When SnCdSeTe in R-3m, No. 166 is calculated with PBEsol, the atomic volume is 26.5 Å^3/atom.

We ran AM05 on Cr3TiW2 in Amm2, No. 38 (remark: doubtful: it includes the strain energy of another functional's geometry) and found that its heat of formation is 0.02 eV/atom.

We ran optB88-vdW on AuSiAs in R3m, No. 160 (-1.5% uniaxial strain along [11-20]) and found that its strain energy is 1.562 meV/atom and its uniaxial stress (+ tensile, − compressive) is -1.452 GPa.

When Sr2MnTeO6 in I4/m is calculated with r²SCAN (remark: not the ground state), the heat of formation is -2.33 eV/atom.

When Mg3Ba2Si in R-3m, No. 166 is calculated with mBEEF, the atomic volume is 29.5 Å^3/atom.

We ran PET-OMAD-S (machine-learned potential) on Au5La in P4/mmm, No. 123 and found that its lowest zone-center optical phonon frequency (negative if imaginary) is 44.46 cm⁻¹.

We ran WC on BaSb in P-62m, No. 189 (remark: doubtful: the gap is so narrow that the bands may be crossed or inverted) and found that its computed smallest direct gap is 0.537 eV.

We ran HSE06 on YBaS2F in P4/mmm, No. 123 (remark: doubtful: it includes the strain energy of another functional's geometry) and found that its heat of formation is -2.86 eV/atom.